First-principles data

3C-silicon carbide (space group F-43m), Al at the C position (Al_C), Q = +3 e, N_unpaired = 2, Al shifted off the lattice site (quasi-interstitial with adjacent vacancy), free-carrier scattering omitted | r2SCAN + T-matrix and Boltzmann transport (remark: this method missed its lab check on dopants that give free carriers; the defect's scattering is probably a little low; leaves out scattering by the defect's spin or reorientation; may not be converged in the phonon mesh) | lattice thermal conductivity at 300 K (1e17 defects/cm³): 502 W/(m K) | lattice thermal conductivity at 300 K (1e18 defects/cm³): 475 W/(m K) | lattice thermal conductivity at 300 K (1e19 defects/cm³): 356 W/(m K) | lattice thermal conductivity at 300 K (1e20 defects/cm³): 178 W/(m K)